Calculated properties

formula	space group	case	theory	remark	surface energy per unit area [J/m2]
Ti3SnO8 (110) surface	P-421m	-	r2SCAN meta-GGA	-	0.72
PtBiSb (201) surface	P213	-	r²SCAN+rVV10	-	1.05
Zr6CoGa2 (11-20) surface	P-62m	-	r2SCAN meta-GGA	-	1.68
MnPt7 (211) surface	Fm-3m	-	r²SCAN+rVV10	-	2.41
Sr5Fe5O14	C2/m	(100) surface	r2SCAN meta-GGA	-	1.22
CaTe (calcium monotelluride)	Pm-3m	(100) surface plane	r²SCAN+rVV10	may be polar	1.51
SrHg12Cd11O24 (010) surface	C2/m	-	r2SCAN meta-GGA	-	0.62
SrGaSiH (0001) surface	P3m1	-	r²SCAN+rVV10	may be polar	0.83
TaNb6Ga (201) surface	Pm-3	-	r2SCAN meta-GGA	-	2.44
Sc2Al3 (101) surface	Fdd2	-	r²SCAN+rVV10	-	1.56
Lu2Te5O13 (001) surface	P-1	-	r²SCAN+D4	-	0.35
Sc3PbB	Pm-3m	(110) surface	r²SCAN+rVV10	-	1.79
Pr2Al2Ge (010) surface	Immm	-	r2SCAN meta-GGA	-	0.71
triclinic perovskite bismuth nickel oxide (-112) surface	-	-	r²SCAN+U+rVV10	-	1.16
La24In7BO48 (11-1) surface	Cm	-	r2SCAN meta-GGA	-	1.00
Sc3ZrO (001) surface	P4/mmm	-	r²SCAN+rVV10	-	1.35
ReCd11As24 (001) surface	C222	-	r2SCAN meta-GGA	may be polar	0.53
Gd3Al5O12 garnet (100) surface	-	-	r2SCAN meta-GGA	may be polar	2.39
CuCd2InSe4	Cm	(20-1) surface	r²SCAN+rVV10	-	0.50
Rh3TlPbS2 (0001) surface	R-3m	-	r²SCAN+rVV10	-	0.75
Y2In3 (221) surface	P4/mbm	-	r2SCAN meta-GGA	-	1.00
LiNdBi (013) surface	Pnma	-	r²SCAN+rVV10	-	0.90
Li2CaAu3 (10-12) surface	P63/mmc	-	r2SCAN meta-GGA	-	0.77
HfGe2O6	C2/c	(310) surface	r2SCAN meta-GGA	-	1.11
LiLa3MnO7	P21/m	(001) surface	r²SCAN+U	-	0.98
Ag16BiIn7B8S32 (102) surface	I-4	-	r2SCAN meta-GGA	-	0.36
BaSr7Ta16O48	Cm	(20-1) surface	r2SCAN meta-GGA	-	1.08
La2Pt4B	P21/m	(10-1) surface	DFT (PBEsol)	-	1.04
CaNi4B (10-10) surface	P6/mmm	non-spin-polarized	r2SCAN meta-GGA	-	1.91
PbCu7In8Te16 (101) surface	I-4	-	r2SCAN meta-GGA	-	0.23
PtTe (120) surface	P42/m	-	r²SCAN+rVV10	-	0.97
Ba5In4Bi5	P4nc	(102) surface	r²SCAN+rVV10	-	0.60